Formula & Space group & Functional & Remark & Average altermagnetic splitting ⟨ΔE⟩ from HSE06 [eV] \\
\hline
NiTeO$_4$ & I4$_1$md, no. 109 & a test of r2SCAN+U's magnetic order (no splitting calculated) & not an altermagnet & 0.000 \\
manganese chromium thorium sulfide MnCrTh$_2$S$_6$ & P2$_1$/c, no. 14 & a study of an altermagnet's splitting in HSE06 (with r2SCAN's k-mesh correction) & from a coarse k-mesh & 0.059 \\